GdTaSi (space group P4/nmm, #129) | r²SCAN | magnetisation μ<sub>0M</sub>: 1.42 T | spin polarization P at the Fermi energy: 36 %